Simulation summary

DFT-PBEsol predicts that randomly placed Zr atoms on Al sites in Al in Fm-3m (5.8 per 100 lattice sites) has a ρ of 3.07 g cm⁻³ and a volume change relative to the perfect crystal with the same number of lattice sites (uncertainty at least 0.5 percentage points) of 2.3 %.